Calculated properties

compound & case & functional & remark & result \\
\hline
bare ruthenium(0001) & reaction SiH2(NEt2)2 → C8H21N2Si* + H* (by C-H scission; SiH2(NEt2)2 = bis(diethylamino)silane), 1.57 nm² cell & optB88-vdW//r²SCAN+rVV10 & not checked against measurements; other bonds change too & final-state energy with products adsorbed, relative to reactants at infinite separation -3.39 eV \\
Mo((CH$_3$)$_3$CN)(N(CH$_3$)$_2$)(ads) → Mo(N(CH$_3$)$_2$)(ads) + (CH$_3$)$_3$CN(ads) on Mo(111) & - & RPBE//rev-vdW-DF2 & this method puts whole depositions too far uphill & reaction energy with each species adsorbed separately 0.52 eV \\
Nb(110) with 4.9 Cl/nm² on the terrace & etch step *NbCl4 + *Cl → NbCl5(g) (the Nb is an adatom, and takes Cl from the terrace), 1.23 nm² cell & rev-vdW-DF2//r²SCAN+rVV10 & not checked against measurements & energy change of reaction through to fully separated products 5.69 eV \\
conversion of surface-bound AlH$_3$F and WOF$_3$ into surface-bound WHOF$_3$ and AlH$_2$F on W(110) & - & r²SCAN+rVV10//rev-vdW-DF2 & this method puts whole depositions too far uphill & reaction energy with each species adsorbed separately 0.74 eV \\
the reaction Ni(acac)2* → Ni(CH3C(O)CC(CH3)O)(acac)* + H* on Al/Ni-terminated NiAl(110) & acac: acetylacetonate & RPBE//rev-vdW-DF2 & this method puts whole depositions too far uphill & reaction energy with each species adsorbed separately -0.24 eV \\
Si$_{28}$B$_6$P$_4$O$_{75}$ glass (a borophosphosilicate with Si, B and P in the atomic proportions 14:3:2) & reaction Si-O + H2 → Si-H + H-O of one molecule with one Si-O bond, at one 1.62 Å bond picked for a low product, with the attacked Si bonded to 4 O, and the leaving O to 1 B and 1 Si at an angle of 121° to the bond & r²SCAN on r²SCAN+rVV10 geometries & the same calculation in r2SCAN+rVV10 missed its lab check on reaction energies; the glass is a bond-switching model; other bonds change too; includes a lasting rearrangement of the glass & energy of reaction from the separated gas molecule and glass, negative when energetically favored 0.61 eV \\
the reaction SiHCl* → SiH* + Cl* on Si-terminated tetragonal MoSi2(112) & - & optB88-vdW//rev-vdW-DF2 & not checked against measurements; the surface itself rearranges & reaction energy with each species adsorbed separately -0.25 eV \\
a-Al$_2$O$_3$ (7.2 OH/nm²) & reaction O-H* + MoO2Cl2 → O-MoO2Cl* + HCl at a full inhibitor layer of CF3COOH (bound by CF3COOH + OH* → C2O2F3* + H2O; 3.6 per nm²), 1.11 nm² cell & HSE06-D3(BJ)//r²SCAN+rVV10 & not checked against measurements; one patch of a glass that a learned potential made; other bonds change too; the slab has a lower form & final-state energy with products adsorbed, relative to reactants at infinite separation 0.08 eV; ΔE$_{rxn}$ (separated reactants → separated products) 0.09 eV \\
the reaction CHCHCHCHCCHC* → CCHCHCHCCHC* + H* on Ir(111) & - & optB88-vdW//rev-vdW-DF2 & not checked against measurements & reaction energy with each species adsorbed separately -0.09 eV \\
SiIOCH(CH$_2$N(CH$_3$)$_2$)(CH$_3$)* → SiOCH(CH$_2$N(CH$_3$)$_2$)(CH$_3$)* + I* on the Ni-terminated δ-Ni$_2$Si(100) surface (b < a < c) & - & r²SCAN+rVV10//rev-vdW-DF2 & not checked against measurements & reaction energy with each species adsorbed separately -0.68 eV \\
SiH$_2$I$_2$* → SiHI$_2$* + H* on the Si-terminated Mo$_3$Si(110) surface & - & r²SCAN+rVV10//rev-vdW-DF2 & not checked against measurements & reaction energy with each species adsorbed separately -0.08 eV \\
Si$_{0.5}$Ge$_{0.5}$(100)(2×1) with one H per dimer atom & etch step (*Ge)2(*SiH)GeH + H(g) → (*Ge)2GeH2 + *SiH• (H• breaking the Ge-Si dimer bond, from the Ge side), 1.22 nm² cell & ωB97M-V//r²SCAN+rVV10 & not checked against measurements; one random arrangement of the alloy & reaction energy referenced to the separated reactants -1.14 eV \\
the reaction CF2* → CF* + F* on Cu(111) & - & r²SCAN+rVV10//rev-vdW-DF2 & not checked against measurements & reaction energy with each species adsorbed separately -0.57 eV \\
bare TiN(100) & reaction Mo(MeCp)(CO)2(NO) → Mo(MeCp)(CO)2* + NO* (Mo(MeCp)(CO)2(NO) = dicarbonyl(methylcyclopentadienyl)(nitrosyl)molybdenum), 1.16 nm² cell & RPBE//r²SCAN+rVV10 & not checked against measurements & adsorbed-product state energy with respect to the isolated reactants (with annealing of the surface) 0.77 eV \\
alpha-cristobalite SiO$_2$ (101) surface, single silanol coverage 4.9 /nm² & reaction O-HfCl3* + O → O-HfOCl2* + Cl (ligand's substitution by a radical; following O-H* + HfCl4 → O-HfCl3* + HCl; the grafted Hf is bonded to one O and one OH of the surface), 1.63 nm² cell & HSE06-D3(BJ)//r²SCAN+rVV10 & not checked against measurements & ΔE$_{rxn}$ from the separated reactants to the separated products 0.30 eV \\
otherwise clean Ge(001)-2×1 with in-plane strain ε∥ = −3.0% & reaction H* + H* → H2(g) (recombinative desorption) at the two atoms of one dimer (Ge-H and Ge-H), 2.41 nm² cell & rev-vdW-DF2//r²SCAN+rVV10 & not checked against measurements; other bonds change too; the surface rearranged as it relaxed & net reaction energy to the desorbed, separated products 0.78 eV; ΔE$_{rxn}$ (adsorbed products, before desorption) 0.71 eV; ΔE$_{des}$ of the gaseous product 0.07 eV \\